Calculated properties

With DFT-r2SCAN, we obtain for hexagonal Cu3Ni2La (P6/mmm, #191) a net magnetization of 0.00 μ_B/atom.

With DFT-r2SCAN, we obtain for tetragonal BiCe2N2 (I4/mmm, #139) a net magnetization of 0.00 μ_B/atom.